DFT results

cubic CsKGe2I6 (space group Fm-3m, cubic), no spin | r²SCAN | density: 4.32 g cm⁻³ | atomisation energy per atom: 2.54 eV atom⁻¹
rhombohedral GeTe | r2SCANh | calculated minimum direct band gap: 1.20 eV | density: 5.92 g cm⁻³ [measured: density = 6.2 g/cm³]
MgZrCu2 (space group Fm-3m) | PBE | density: 6.17 g cm⁻³ | E_compound − E_competing phases: -34 meV/atom | atomisation energy per atom: 3.88 eV atom⁻¹ | DOS at the Fermi level: 0.43 per eV per atom
cubic Os3Al (space group Fm-3m, cubic) | r²SCAN | density: 17.52 g cm⁻³ | E_compound − E_competing phases: 430 meV/atom | atomisation energy per atom: 6.80 eV atom⁻¹ | DOS at the Fermi level: 0.52 per eV per atom
monoclinic Na(O2)2 (space group C2/m, monoclinic) | r²SCAN | total magnetic moment per atom: 0.00 μB/atom
triclinic Hg2Ni3F15 (space group P1, triclinic) | r2SCAN+U | mean atomic volume: 12.3 Å3/atom
orthorhombic K2NbRhP2 (space group Ibam, orthorhombic) | r2SCAN+rVV10 | first-step gravimetric O2 capacity: 1.4 %
hexagonal RaV2F6 (space group P6_3/mmc, hexagonal) | r2SCAN+U | density: 5.05 g cm⁻³ | E_compound − E_competing phases: 62 meV/atom
trigonal KCoIO6 (space group P312, trigonal), double counting: following, kelvin: 600 | PBEsol+DMFT at 600 K, paramagnetic | maximum single-axis long-lived local moment of the paramagnetic phase from DMFT: 1.0 Bohr magnetons | largest DMFT instantaneous local moment m_inst along the spin quantisation axis: 1.55 Bohr magnetons
thoreaulite (SnTa2O6), gap: G0W0, wavelength: 589, thickness: 500 | r2SCAN+rVV10 with independent particles and G0W0's gap | spread in the absorption edge across light polarizations: 0.24 eV | absorption coefficient at 589 nm: 0.00 per μm | electronic contribution to the relative permittivity at the independent-particle level: 5.01 | Abbe no.: 22.7
orthorhombic Na4PdS3 (space group Immm, orthorhombic) | HSE06 | calculated bandgap: 0.99 eV
tetragonal Cs3CoCl5 (space group I4/mcm, tetragonal) | PBE | maximum atomic magnetic moment μ_max: 2.37 Bohr magnetons | μ_0M_s: 0.11 T | energy change from FM to the most stable non-FM ordering: 0.0 meV per magnetic atom [measured: ordered moment = 3.2 μB (tetragonal, for Co, neutron diffraction)]
monoclinic CsHgPO4 (space group C2, monoclinic) | r2SCAN+rVV10 | formation energy from the elements: -1.87 eV atom⁻¹
rhombohedral TiNbC2 (space group R-3m, rhombohedral) | PBE | calculated bandgap: 0.00 eV
orthorhombic SrCeScO4 (space group Cmc2_1, orthorhombic) | r2SCAN+U (remark: the magnetic order is undecided) | total magnetic moment per atom: 0.14 μB/atom
monoclinic AgFeCl6 (space group P2/m, monoclinic), element: Fe | r2SCAN+rVV10 | maximum isomer shift difference Δδ between ⁵⁷Fe sites: 0.00 mm/s | ΔEQ(⁵⁷Fe): 0.02 mm/s